Q: What does PBEsol give for the (11-20) surface of Y2ScInN4 in R3m (6.7 Å film)?
A: The ionization potential is 3.63 eV.

Task: estimate the PBE result for the (100) tetragonal ordered Zr$_{0.5}$Hf$_{0.5}$O$_{2}$ surface in I-4m2 (t$_{film}$ = 4.0 Å).
Answer: ionization potential 7.34 eV

Task: estimate the HSE06@PBE result for the (11-20) trigonal Al2 As2 Ga1 P1 surface in P3m1 (t$_{film}$ = 4.0 Å).
Answer: ionization potential 6.07 eV

Task: estimate the HSE06@PBE result for the (10-10) surface of wurtzite MgTe in P63mc (7.9 Å film).
Answer: ionization potential 6.36 eV

Q: What does PBEsol give for the (100) TiO$_{2}$-B surface (t$_{film}$ = 11.7 Å)?
A: The ionization potential is 7.54 eV.
Measurements on TiO2 (anatase, I41/amd) find an ionisation energy of 7.3 eV (valence band maximum relative to vacuum).

Q: What does LDA give for a nanosheet of rhombohedral In1 S1 Sb1 Te2 in R3m (number of layers: 1) (remark: doubtful)?
A: The ionization potential is 5.74 eV.

Task: estimate the r²SCAN result for a sheet of HfPt3Se4Te4 in P3m1 (2 layers) (remark: doubtful).
Answer: ionization potential 5.65 eV

Q: What does vdW-DF2 give for Au2Cs2Br3Cl3(110) surface in Fmm2, orthorhombic (16.1 Å film) (remark: doubtful: the k-mesh, or the interpolation on it, may be too coarse)?
A: The ionization potential is 6.69 eV.